Simulation summary

Within r²SCAN with HSE06 band edges, a magnesium antisite on the calcium site in Ca₄MgSi₂N₆ (Fddd) (16g site at (0.12, 0.12, 0.29), under growth conditions most favorable to the defect) is found to have a formation energy with Fermi level in mid gap of 0.66 eV.
Within r²SCAN with HSE06 band edges, dysprosium incorporated on the hafnium sublattice in ordered Hf₀.₅Ti₀.₅O₂ (P2/c) (at the chemical potential limit most favorable to the defect) is found to have a formation energy with Fermi level in mid gap of 0.02 eV.